Calculated properties

## CoAsS [Pmn21]
r2SCAN+rVV10 results
ρ: 6.31 g cm⁻³
energy relative to competing phases: -80 meV/atom
E_coh: 4.23 eV atom⁻¹
measured: CoAsS (cobaltite, Pca21): density 6.3 g/cm³ (given as specific gravity)

## AgAuTe [C2/m], (110) surface
r²SCAN results
work function: 5.0 eV

## AgIn5S8 [No. 216], (311)-oriented surface
r²SCAN results
specific surface energy: 0.5 J/m^2

## CaAg2Ga [Pnma], (201) surface
r²SCAN results
specific surface energy: 0.9 J/m^2

## Ca4S3 [R-3m]
r2SCAN+rVV10 results
modulus of rigidity: 29 GPa
E: 72 GPa

## PbCu2MgSe4 [I-4]
r²SCAN results
mean atomic volume: 25 Å3/atom

## PrTa3O9 [No. 11]
r²SCAN results
clamped-ion permittivity ε∞ computed with the r2SCAN functional: 4.85

## In2GeS [No. 122]
r2SCAN+rVV10 results
total magnetic moment per atom: 0.0 μB per atom

## β-PbO [No. 57]
the study of doping limits (r2SCAN+rVV10, against HSE06's band edges) results
n-type doping limit below the conduction band minimum: -0.04 eV
lowest Fermi level attainable by p-type doping, referenced to the VBM: 0.67 eV

## Ag8Cu16Sb8Te32Cl [No. 8], NSP calculation
r2SCAN+rVV10 results
calculated VBM–CBM gap: 0.0 eV

## Y2Zr2N3 [C2/m], (101) surface
r²SCAN results
specific surface energy: 1.5 J/m^2

## Y3CuGe2 [No. 62], (001)-oriented surface
r2SCAN+rVV10 results
work function: 3.6 eV

## BaNi5B2 [No. 71]
r²SCAN results
ρ: 7.58 g cm⁻³
E_coh: 4.83 eV atom⁻¹
total DOS at the Fermi energy: 0.357 per eV per atom

## PrIr3B2 [P6/mmm]
r2SCAN+rVV10 results
remark: 4f moments left out
total magnetic moment per atom: 0.0 μB per atom

## Mg4ZnAl3Cr4S16 [No. 10]
HSE06 results
ρ: 3.03 g cm⁻³
energy relative to competing phases: 76 meV/atom

## Ga4Al2O9 [No. 165], face: (0 0 1), atoms: as cut
a search for surface states (r2SCAN) results
calculated total extent of surface states into the band gap: 3.59 eV
calculated extent of occupied surface states into the band gap: 0.63 eV
calculated band gap narrowing due to unoccupied surface states: 2.96 eV

## Bi7Al8W(BO3)16 [No. 5], (110)-oriented surface
r²SCAN results
remark: may be polar
specific surface energy: 0.8 J/m^2

## AcTiGe3 [No. 194], (10-10)-oriented surface
r²SCAN results
specific surface energy: 1.1 J/m^2

## HfAl2 [Fd-3m], (100) surface
r²SCAN results
work function: 3.8 eV

## Ni4Cu3Al [No. 139]
r²SCAN results
mean formation energy of a set of vacancies: 1.53 eV

## CdInSbTe [No. 160]
r2SCAN with spin-orbit coupling results
coefficient of the k-linear term in the conduction-band-edge spin splitting calculated with r2SCAN: 1.17 eV Å
Rashba character of the spin texture around the conduction band minimum in r²SCAN: 100 %
proportion of conduction band edge spin polarization along one axis, r2SCAN meta-GGA: 50 %
overall weight of one spin axis in the CB-edge spin texture with the r2SCAN meta-GGA: 50 %
r2SCAN VBM valley splitting: 0.000 meV

## PdCd8Sn7Sb8As8 [P1]
r2SCAN+rVV10 results
mean atomic volume: 30 Å3/atom

## BiSnO2Br [No. 63]
HSE06 results
calculated smallest direct gap: 2.40 eV

## CaMn16Cr7O32 [No. 1]
HSE06 results
formation energy: -2.1 eV atom⁻¹

## ZnGa2SiAs4 [No. 121]
r2SCAN+rVV10 results
contribution of {001} to the surface area of the equilibrium crystal shape (ECS): 0.4 %

## ScBe5 [No. 191]
r²SCAN results
formation energy: -0.2 eV atom⁻¹

## FeSiB [Cmcm], (131) surface
r²SCAN results
specific surface energy: 0.9 J/m^2

## AgCdGaTe3 [Cm], neutral Te vacancy, Te-rich
r2SCAN+rVV10 results
formation energy: 1.8 eV

## CdZn4O5 [I-4m2]
HSE06 results
minimum vertical separation between the two lowest conduction bands near the CBM (HSE06, up to 5 eV): 2.02 eV

## Mn3Ir [No. 194], compare: elements
PBEsol results
PBEsol band gap: 0.00 eV
measured: Mn3Ir (L12 (AuCu3 type), Pm-3m): band gap 0 eV (metallic, no gap)

## CsCl-type NdCd, (111)-oriented surface
r²SCAN results
work function: 3.1 eV

## CaPt2Ge2 [P4/nmm], (112) surface
r²SCAN results
specific surface energy: 0.9 J/m^2